Al$_3$Ni$_2$ (space group P$\bar{3}$m1), freestanding NW (wire axis ∥ [0001], D = 1.06 nm), 32 atoms per repeat, as Al19Ni13; DFT (r2SCAN); share of the bulk's bonds lost in the ideal cut (bonds of up to 2.91 Å) 22 %; share of undercoordinated atoms in the ideal cut 66 %
AlTi (space group P4/mmm), freestanding NW (wire axis ∥ [001], D = 1.27 nm), indices of the four-atom cell, 32 atoms per repeat, as Al16Ti16; DFT (r2SCAN); share of the bulk's bonds lost in the ideal cut (bonds of up to 3.37 Å) 22 %; share of undercoordinated atoms in the ideal cut 62 %